Simulation summary

| Formula | Symmetry | System | Functional | Result |
|---|---|---|---|---|
| Nb10C7 | C2/m, monoclinic | (1 3 1) surface plane | r2SCAN meta-GGA | work function 3.47 eV |
| ordered Ba0.5Sr0.5TaO3 | Fm-3m, cubic | - | r2SCAN meta-GGA | calculated density 8.46 g/cm3; energy above the convex hull of competing phases 61 meV atom⁻¹; E_coh 6.81 eV/atom; density of states at the Fermi level 0.23 per eV per atom |
| Hf2InN | P63/mmc, hexagonal | isolated B solute atom | r2SCAN meta-GGA | ΔH_sol(B on N site) -2.24 eV; enthalpy of solution of B substituting for N at the solubility limit -0.68 eV; change in supercell volume on replacing one nitrogen atom with boron 6.5 Å³ |
| Y3Au | Pnma, orthorhombic | - | r2SCAN meta-GGA | volume per atom 29.1 Å3/atom |